formula, case, method, remark, result
"RhO–acac bond cleavage in RhO(acac)*, leaving RhO* and acac*, on Rh(211)", acac: acetylacetonate, RPBE//rev-vdW-DF2, -, forward activation barrier from the adsorbed reactant 0.32 eV
intermediate in the aqueous cleavage of the Si-O bond of Si(OSi(OH)3)2F-OSi(OH)3 (a cluster model of SiO2) by F⁻, "3 further explicit waters, etchant at 1 mol/L, associative path; at this point: adduct", ωB97M-V/SMD//B3LYP-D4, -, Si–O(leaving group) Wiberg bond index 0.66; IAO atomic charge at the Si centre 1.97 e; net atomic charge of the leaving O from IAO population analysis -1.02 e
a-HfO2 with a surface OH coverage of 6.7 per nm², "reaction O-H* + Hf(MeCp)2Me(OMe) → O-Hf(MeCp)2Me* + MeOH (Hf(MeCp)2Me(OMe) = methoxo(methyl)bis(methylcyclopentadienyl)hafnium) at a full inhibitor layer of acetylacetone (enol) (bound by Hacac + OH* → C5H7O2* + H2O; 3.3 per nm²), less one molecule per cell,, 1.19 nm² supercell", HSE06-D3(BJ)//r2SCAN+rVV10, not checked against measurements; a spectator ligand has slipped on or left its metal; one patch of a glass that a learned potential made, "ΔE_TS (vs. separated reactants) 1.37 eV; transition-state energy relative to the adsorbed state 2.30 eV; TS energy on the inhibited surface relative to that on the uninhibited surface, each at its best site 2.22 eV"
"silver (100) surface, bare before adsorption, with 9.0 × 10¹⁴ Cl atoms/cm² adsorbed", "reaction 1/2 Cl2(g) → Cl(surface), 1.33 nm² surface cell", RPBE//r2SCAN+rVV10, "r2SCAN+rVV10 missed its lab check; a rebuilt layer, which a real surface needn't reach", mean energy of reaction for building up this coverage from zero -1.05 eV; mean differential reaction energy over the coverage step from 6.0 per nm² to this coverage -0.49 eV